crystal	symmetry	functional	remark	formation energy [eV per atom]
SrAgO2	#65	HSE06	doubtful: it includes the strain energy of another functional's geometry	-1.4
ScNiF6	#148	r2SCAN	-	-3.1
Bi4P2Se3	#164	PET-MAD-S 1.6+D3(BJ) (machine-learned potential)	-	-0.2
Zr4VCr3Ge4	#12	r2SCAN+rVV10	doubtful	-0.6